compound & space group & system & theory & remark & result \\
\hline
SiO$_{2}$/Si(110) & - & Si dangling bond (backed by three O) with added F (charge 0; 4.6 Å into the amorphous SiO2 from the interface; nearest its centre are F at 0.8 Å, Si at 0.8 Å and O at 2.0 Å) in a stack & PBEsol on HSE06 geometries & atoms' shifts narrowly missed their lab check; one small model of the interface & defect-induced initial-state Si 2p core-level shift for one atom 0.8 Å from the defect center 0.64 eV; defect-induced ΔE$_{B}$(O 1s) (initial state, averaged over 3 atoms 2.0 Å from the defect center) 0.15 eV; defect-induced initial-state O 1s core-level shift for one atom 3.0 Å from the defect center -0.03 eV; defect-induced initial-state Si 2p core-level shift for one atom 3.0 Å from the defect center 0.05 eV; defect-induced initial-state O 1s core-level shift for one atom 3.3 Å from the defect center -0.09 eV; defect-induced initial-state Si 2p core-level shift for one atom 3.4 Å from the defect center 0.07 eV \\
amorphous SiO$_{2}$ with 4.1 F/nm² & - & ligand transfer F* + Al(C2H5)3 → C2H5* + AlF(C2H5)2, which hands C2H5 to a top Si atom (originally bonded to 3 O and 1 F), 1.45 nm² supercell & transition-state theory on rev-vdW-DF2//r2SCAN+rVV10 & r2SCAN+rVV10 missed its lab check on barriers; a higher saddle may lie on the way; one patch of a glass that a learned potential made; the surface is metastable, as it has a lower form & log10 of the first-order rate constant in s⁻¹ for reaction of the adsorbed reactant at 150 °C 1.6; log10 of the first-order rate constant in s⁻¹ for reaction of the adsorbed reactant at 250 °C 3.6; log10 of the first-order rate constant in s⁻¹ for reaction of the adsorbed reactant at 350 °C 4.9 \\
cubic AuAl$_{2}$ & Fm-3m & aluminum-site germanium (Ge$_\text{Al}$) & RPBE on r2SCAN geometries & not checked against measurements & heat of solution of germanium (references: bulk Ge and bulk Al) 0.94 eV \\
bare Ta(110) substrate & - & ordered monolayer of the carboxylic acid C5H10O2 (R-COOH → RCOO* + ½ H2, R = butyl), areal density 5.21 nm⁻², 2-molecule supercell & optB88-vdW on rev-vdW-DF2 geometries & not checked against measurements; a carboxylate has bent over, and binds through its carbon too & grafting energy per molecule from the vapour onto the ungrafted surface (favourable when negative) -3.58 eV \\
hydroxylated MgO(111), with 13.1 bridging OH per nm² & - & B atom (bonded to 3 Cl, and to O of the surface) of intact adsorbed BCl3, coverage 1.09 per nm² & r2SCAN on r2SCAN+rVV10 geometries & a bond of the surface opens & net Bader charge of the boron atom in the ground state 2.11 e; q$_{Bader}$(B) with the core hole (hole charge included) 1.11 e; adsorbate Bader electron gain in the core-hole state (overstates charge transfer) 0.50 \\
intermediate minimum on the potential energy surface for the gas-phase ligand exchange RhCl(CO)$_{2}$ + BBr$_{3}$ → RhBr(CO)$_{2}$ + BBr$_{2}$Cl & - & singlet, with both the reactant and the product bonds & ωB97X-D3(BJ) & - & B–Cl distance (bond formed in the reaction) 1.92 Å; Mayer bond order of the B–Cl bond formed in the reaction 0.85 \\
interstitial carbon near the 4H-SiC(0001)/Al$_{2}$O$_{3}$ interface & - & 4.4 Å into the 4H-SiC from interface 1, the Si face, (0001), of 4H-SiC against Al$_{2}$O$_{3}$, bonded to 1 C + 2 Si at charge +2, bonded to 1 C + 3 Si at charge -2 & hybrid DFT (HSE06) & one site in one model & spin-only total magnetic moment of the supercell, charge state 0 2 Bohr magnetons; shortest bond length of the C atom, to C, charge state 0 1.371 Å; IAO charge of the C atom, charge state 0 -0.64 e; largest Hirshfeld atomic magnetic moment, on C, in charge state 0 0.57 Bohr magnetons \\
clean monoclinic ZrO$_{2}$(-111) surface & - & F atom (in F3S; bonded to S, and to Zr of the surface; F-S 1.81 Å, F-surface Zr 2.29 Å) of reacted SF4 (split into F3S (on O and Zr) and F (on Zr)), adsorption density 0.75 nm⁻² & PBEsol ΔSCF on r2SCAN+rVV10 geometries & its lab check passed, but had no case like this; other products may be lower & E$_{B}$(F 1s) (adsorbate-free surface E$_{vac}$ = 0, calibrated to one experimental line) 690.87 eV \\
amorphous oxide with a metal composition of In:Ga:Zn = 5:1:3 & - & O atom (bonded to 1 In, 1 Ga and 1 Zn; to 2 In, 1 Ga and 1 Zn without the defect; 2.79 Å from the defect) at interstitial H (charge +1; as a hydroxyl; nearest metals Ga at 2.3 Å, In at 2.5 Å, Ga at 2.8 Å, In at 2.9 Å and Zn at 3.0 Å) & DFT (r2SCAN) & not checked against measurements; a learned potential made the glass; includes a lasting rearrangement of the glass; without the cell's charged background, about 0.2 eV higher per unit of positive charge; with the core hole its sign may differ & O 1s XPS binding energy shift (initial-state approximation) referenced to the mean of all O sites in the defect-free film -0.34 eV; initial-state contribution to the O 1s binding energy shift, referenced to the same atom with no defect present -0.85 eV \\
non-crystalline InGaZnO$_{4}$ formed by cooling at 270 kelvin per picosecond & - & O atom (bonded to 3 In and 1 Zn; to 4 In and 1 Zn without the defect; 3.03 Å from the defect) at an O vacancy with one H 3.5 Å away (charge -1; as H on metal; the missing O was bonded to 1 In and 3 Zn; the metals nearest to the vacant site are In at 1.6 Å, In at 1.8 Å, Zn at 2.0 Å, Zn at 3.6 Å and In at 3.9 Å) & DFT (r2SCAN) & not checked against measurements; a learned potential made the glass; metals trap two of the electrons, and in HSE06 such forms are almost never as stable as charge +1; includes a lasting rearrangement of the glass; without the cell's charged background, about 0.2 eV higher per unit of positive charge; with the core hole its sign may differ & O 1s XPS binding energy shift (initial-state approximation) referenced to the mean of all O sites in the defect-free film 0.27 eV; initial-state contribution to the O 1s binding energy shift, referenced to the same atom with no defect present 0.07 eV \\
amorphous oxide with a metal composition of In:Ga:Zn = 1:3:2 & - & hydroxyl's O at interstitial H (charge -1; with two electrons trapped on metals) & DFT (r2SCAN) & such values missed their lab check; a learned potential made the glass; some sites may ionize in a larger cell; some sites include a lasting rearrangement of the glass; most sites are probably less stable than at charge +1 & mean magnitude of the ¹⁷O quadrupolar coupling constant C_Q over the 4 sites coordinated by 1 In and 1 Zn 6.14 MHz \\
Si(100)-(2×1):H,NH$_{2}$ with one of each on every dimer and all NH$_{2}$ along the same edge of the row & - & Cl atom (in ClH2Si; bonded to Si; accepting an H bond from N) of the adsorbed product of the step N-H* + SiH2Cl2 → N-SiH2Cl* + HCl, adsorption density 0.85 nm⁻² & r2SCAN ΔSCF on r2SCAN+rVV10 geometries & not checked against measurements; the product may have lower forms & ΔBE(Cl 2p3/2) vs. Cl bonded to Si in SiH$_{2}$Cl$_{2}$(g) -2.24 eV; Cl 2p3/2 BE shift, initial-state part (reference: Cl bonded to Si in gas-phase SiH$_{2}$Cl$_{2}$) -0.75 eV; screening contribution to the Cl 2p3/2 binding energy shift with respect to Cl bound to Si in gaseous SiH$_{2}$Cl$_{2}$ -1.49 eV \\